First-principles data

- elemental silicon, zinc–nickel complex (Zn_{Si}–Ni_{i}), charge -1, spin 1/2, about Cs symmetry, nucleus: Ni with 5 Si at 2.30 to 2.34 Å and 1 Zn at 2.38 Å, part of the defect and with the most spin: PBEsol on HSE06 geometries (remark: transition-metal guests' couplings missed their lab check; the orbital term is left out, and may be large) b(⁶¹Ni) (A∥ = a_iso + 2b) 14.5 MHz
- corundum (aluminum(III) oxide), nickel on the aluminum site, charge -2, spin 1/2, about C1 symmetry, nucleus: Ni with 4 O at 1.97 to 2.24 Å, part of the defect and with the most spin: hybrid DFT (HSE06) (remark: transition-metal guests' couplings missed their lab check; the orbital term is left out, and may be large) b(⁶¹Ni) (A∥ = a_iso + 2b) -87.7 MHz
- zinc-blende Si0.5Ge0.5, nickel on the silicon site, an ordered alloy, charge -1, spin 1/2, about Cs symmetry, nucleus: Ni with 4 Ge at 2.29 to 2.35 Å, part of the defect and with the most spin: r2SCAN on HSE06 geometries (remark: transition-metal guests' couplings missed their lab check; not the lowest state that a search found; not HSE06's ground state; the orbital term is left out, and may be large) b(⁶¹Ni) (A∥ = a_iso + 2b) 29.5 MHz